First-principles data

optB88-vdW//r²SCAN+rVV10 gives TiBr4 adsorbed on Si(100)-(2×1), with one H on each dimer atom (1.18 nm² cell) (remark: not checked against measurements) a molecular adsorption energy (negative if bound) of -0.53 eV.

optB88-vdW//r²SCAN+rVV10 gives the reaction O-H* + MoCp2H2 → O-MoH(C5H5)2* + H2 (MoCp2H2 = bis(cyclopentadienyl)dihydridomolybdenum) on OH- and NH-terminated β-Si3N4(0001) (6.0 OH/nm², 6.0 NH/nm²) (1.50 nm² periodic slab model) (remark: not checked against measurements; the slab has a lower form) a reaction energy (from the separated reactants to the adsorbed products) of -0.82 eV, a reaction energy (from the separated reactants to the separated products) of -0.72 eV and a desorption energy of the gaseous product of 0.10 eV.

r²SCAN ΔSCF on r²SCAN+rVV10 geometries gives a surface O atom (bonded to H and Si, and to Hf of the adsorbate; level with the adsorbate-free surface's top heavy atom) beside the adsorbed product of the step Hf-O-H* + Ti(OMe)4 → Hf-O-Ti(OMe)3* + MeOH (earlier: HfCl4 binds at O-H and loses Cl as HCl, then H2O replaces the grafted group's Cl with OH, releasing HCl (three times)) on low-cristobalite SiO2 (101) facet terminated by single silanols at 4.9/nm² (adsorbate coverage of 0.61 per nm²) (remark: its lab check passed, but had no case like this; the product may have lower forms) a core-level O 1s binding energy (from the vacuum level of the adsorbate-free surface, calibrated to one measured line) of 539.40 eV, a core-level O 1s binding-energy shift (relative to the substrate's own line) of 1.43 eV, an initial-state part of the O 1s shift (relative to the substrate's own line) of 1.22 eV and a final-state (screening) part of the O 1s shift (relative to the substrate's own line) of 0.21 eV.

HSE06 hybrid DFT predicts that an O vacancy near the interface of amorphous SiO2 on β-Ga2O3(-201) (1.0 Å into the β-Ga2O3 from interface 1, total charge 0, reaction: the O vacancy + H2 → 2 H on its cations) (remark: one path at one site in one model; a lower spin state wasn't relaxed; not checked against measurements) has an energy of the initial state relative to the neutral site alone and H2 in the gas of 2.53 eV and an energy of the final state relative to the neutral site alone and H2 in the gas of -1.27 eV.

r2SCAN meta-GGA predicts that a self-supporting film (orientation (111), thickness 1.98 nm) of orthorhombic TiSi2 (Fddd, #70) (a < b < c setting, 32 atomic planes, Si-terminated top and bottom, as-cut spacing of 0.28 Å to the next Si plane) (remark: partly reconstructed from the ideal cut) has a relaxed interlayer spacing (layers 1 and 2 from the top) of 0.340 Å, a relaxed interlayer spacing (layers 2 and 3 from the top) of 1.024 Å and a relaxed interlayer spacing (layers 3 and 4 from the top) of 0.146 Å.

rev-vdW-DF2 gives interstitial N in the Pt(111) subsurface (energetically most favourable site up to 2.15 Å into the slab, at 2.1 N atoms per square nanometre) (remark: this method missed its lab check on pure metals) an absorption energy (N taken from gaseous NH3 minus 3/2 H2, negative if exothermic) of 1.69 eV and an energy relative to N on the surface of 0.68 eV.

r2SCAN meta-GGA predicts that an O atom (bonded to 1 In, 1 Ga and 1 Zn; 2.60 Å from the defect) at an O vacancy holding two H (charge +2; as one H on metal and a hydroxyl; the missing O was bonded to 3 Ga; nearest metals Ga at 1.6 Å, Ga at 2.1 Å, Ga at 2.7 Å, Ga at 2.9 Å and In at 3.4 Å) in a-InGaZnO4 cooled at a rate of 3 × 10¹² K/s (remark: not checked against measurements; a learned potential made the glass; includes a lasting rearrangement of the glass; without the cell's charged background, about 0.2 eV higher per unit of positive charge; with the core hole its sign may differ) has an initial-state O 1s binding-energy shift (relative to its element's mean in the defect-free film) of 0.00 eV and an initial-state O 1s binding-energy shift (relative to the same atom without the defect) of -0.18 eV.

HISS gives O-site vacancy in 2:1 In:Ga amorphous oxide (cation atomic ratio) (sample #3 (180 atoms), Fermi level at the CBM, relative to ½O2) (remark: a learned potential made the glass; not checked against measurements) a formation energy at the most stable site (charge +2) of 1.93 eV and a formation energy at the most stable site (charge 0) of 2.23 eV.

HSE06 on r²SCAN+rVV10 geometries gives polar orthorhombic (Pca21) HfO2 with Si on 6.25% of the cation sites ((111) film at -1% biaxial strain, one quasi-random Hf30Si2O64 cell, uniform polarization reversal with oxygen crossing the cation planes, through Pbcm) (remark: not checked against measurements) a switching barrier of 211.0 meV per formula unit.

transition-state theory on r²SCAN+rVV10 gives the reaction Mo(NtBu)2(NMe2)2 → Mo(NtBu)2(NMe2)* + NMe2* (Mo(NtBu)2(NMe2)2 = bis(tert-butylimido)bis(dimethylamido)molybdenum) on clean copper (111) surface (1.48 nm² supercell, gas pressure 10 Pa) (remark: this method missed its lab check on sticking probabilities) a Arrhenius activation energy of the reaction from the adsorbed state (250 °C) of 0.80 eV, a log10 of the prefactor of the reaction from the adsorbed state in s⁻¹ (250 °C) of 13.8, a log10 of the rate constant of the reaction from the adsorbed state in s⁻¹ (250 °C) of 6.0, a log10 of the reverse rate constant in s⁻¹ (250 °C) of 0.6 and a log10 of the forward rate per site in s⁻¹, ignoring the reverse reaction (250 °C) of 4.1.

ωB97M-V//ωB97X-D3(BJ) gives the gas-phase dissociative ionization e⁻ + EtC≡CEt → CH3CH2CCCH2CH2 + H⁺ + 2 e⁻ (parent molecule: 3-hexyne) a thermochemical threshold energy at 0 K of 17.77 eV.

PBEsol ΔSCF on r²SCAN+rVV10 geometries predicts that a Cl atom (bonded to 3 Rh of the surface) of reacted NbCl5 (split into Cl4Nb (on Rh) and Cl (on Rh)) on adsorbate-free Rh(111) (adsorbate coverage of 1.01 per nm²) (remark: not checked against measurements; other products may be lower) has a core-level Cl 2p3/2 binding-energy shift (relative to Cl bonded to Nb in gaseous NbCl5, the mean over its unlike such atoms, after adding the adsorbate-free surface's work function) of -1.82 eV.

r²SCAN+rVV10 gives anatase TiO2 with 4 Al for Ti and 2 O vacancies in 16 formula units (lowest arrangement found, stress-free, space group P-1, the ideal anatase cell's axes a ≤ b) (remark: not checked against measurements; a lower form of the anatase cell exists) a lattice constant a of 3.520 Å, a lattice constant b of 3.806 Å, a lattice constant c of 9.989 Å, a volume per formula unit of 33.15 Å³ and a largest deviation of a cell angle from 90° of 7.9 degrees.

HSE06 hybrid DFT predicts that interstitial W in monoclinic HfO2 (P21/c) (remark: a lower state may be missing; spin-orbit coupling matters here, and is left out; less sure for a partly filled d or f shell; an unsure finite-size correction; the host's gap may be too narrow; this method missed its lab check) has a transition level above valence band (+6/+5) of 1.01 eV and a transition level below conduction band (+6/+5) of 4.67 eV.

optB88-vdW//rev-vdW-DF2 gives cyclo[CH2CH2CH2CH2CHCH]* on Si-terminated Mo3Si(110) (remark: the same calculation in rev-vdW-DF2 missed its lab check) an adsorption energy (negative if bound) of -0.70 eV and a formation energy (against CH4(g) and H2(g)) of 4.51 eV.

ωB97X-V gives the gas-phase TS connecting the reactants MoOF4 and cyclo[OSiH2OSiH2OSiH2] with the product MoO(OSiH2OSiH2OSiH2F)F3 (singlet path; second reactant: a molecular model of a siloxane ring of three Si; surface modeled: silica) a Si-F distance (forming bond) of 1.79 Å and a Si-F Mayer bond order (forming bond) of 0.62.